Calculated properties

[RPBE ΔSCF on r²SCAN+rVV10 geometries] Ir(111), with a quarter layer of O in fcc hollows (2×2), surface Ir atom (bonded to 9 Ir, and to N of the adsorbate; 1.2 Å below the adsorbate-free surface's top heavy atom) beside adsorbed atomic N, coverage 0.98 per nm²: Ir 4f7/2 binding energy (referenced to the Fermi level, calibrated to one measured line) = 60.57 eV, Ir 4f7/2 BE shift from the substrate signal = -0.24 eV